Simulation summary

compound; system; theory; remark; result
otherwise adsorbate-free Ge(001)-(2×1); "reaction GaCH3* → Ga* + CH3* (decomposition of an adsorbed fragment; the group's CH3 moves to a surface Ge atom that is two bonds from its site) bridging the two atoms of one dimer (Ge and Ge), lateral cell area of 2.56 nm²"; transition-state theory on HSE06-D3(BJ)//r²SCAN+rVV10; "r2SCAN+rVV10 missed its lab check on barriers; the surface rearranged as it relaxed"; "log10 of the rate constant of crossing the barrier in s⁻¹ (from the start of the path, 300 °C) 3.6; log10 of the rate constant of crossing the barrier in s⁻¹ (from the start of the path, 400 °C) 4.9; log10 of the rate constant of crossing the barrier in s⁻¹ (from the start of the path, 500 °C) 5.9"
β-Si₃N₄(0001) terminated with 6.0 NH₂/nm² and 6.0 NH/nm²; etch step (*N)2(*NH)Si(NH2) + HBr(g) → (*N)2(*NH)SiBr + NH3(g) (HBr replacing NH2), A = 1.50 nm² per surface cell; transition-state theory on rev-vdW-DF2//r²SCAN+rVV10; "r2SCAN+rVV10 missed its lab check on barriers; a higher saddle may lie on the way; the saddle covers only a later part of the step"; "log10 of the rate constant of crossing the barrier in s⁻¹ (from the adsorbed state, 25 °C) -17.3; log10 of the rate constant of crossing the barrier in s⁻¹ (from the adsorbed state, 250 °C) -4.2; log10 of the rate constant of crossing the barrier in s⁻¹ (from the adsorbed state, 600 °C) 2.8"
Si₀.₅Ge₀.₅(100) with Si–OH and Ge–H on every dimer, alternating between the two sides of the row; etch step (*Ge)(*GeH)(*Si)Si(OH) + HF(g) + HF(g) → (*Ge)(*Si)SiF(OH) + *GeH2 + HF(g) (HF breaking the Si-Ge dimer bond, with a second HF as the proton's relay), Si site with initial bond lengths Si–O 1.66 Å, Si–Si 2.36 Å, Si–Ge 2.40 and 2.46 Å, cleavage of the 2.46 Å bond, 1.22 nm² surface cell; transition-state theory on rev-vdW-DF2//r²SCAN+rVV10; "r2SCAN+rVV10 missed its lab check on barriers; a higher saddle may lie on the way; one random arrangement of the alloy"; "log10 of the rate constant of crossing the barrier in s⁻¹ (from the adsorbed state, 25 °C) -9.8; log10 of the rate constant of crossing the barrier in s⁻¹ (from the adsorbed state, 250 °C) -0.2; log10 of the rate constant of crossing the barrier in s⁻¹ (from the adsorbed state, 600 °C) 5.0"
amorphous SiO2 with 4.1 OH per nm²; reaction O-H* + MgCp2 → O-Mg(C5H5)* + CpH (first ligand exchange), 1.45 nm² cell; transition-state theory on HSE06-D3(BJ)//r²SCAN+rVV10 with a ωB97M-V cluster correction; "r2SCAN+rVV10 missed its lab check on barriers; a higher saddle may lie on the way; one patch of a glass that a learned potential made; the reference surface relaxed to a lower form"; "log10 of the rate constant of crossing the barrier in s⁻¹ (from the adsorbed state, 100 °C) 11.3; log10 of the rate constant of crossing the barrier in s⁻¹ (from the adsorbed state, 200 °C) 11.8; log10 of the rate constant of crossing the barrier in s⁻¹ (from the adsorbed state, 300 °C) 12.1"
Si(111) whose top-layer Si atoms each carry one F; "etch step (*Si)SiF3 + Br(g) → *Si• + SiBrF3(g) (Br• breaking the last Si-Si back bond; once the site has reacted with 2 F2), A = 1.15 nm² per surface cell"; transition-state theory on HSE06-D3(BJ)//r²SCAN+rVV10 with a ωB97M-V cluster correction; "r2SCAN+rVV10 missed its lab check on barriers; an adsorbed atom starts beneath the surface; its electronic state is in doubt; semilocal DFT tends to lower or remove radicals' barriers"; log10 of the rate constant of crossing the barrier in s⁻¹ (from the adsorbed state, 25 °C) 3.7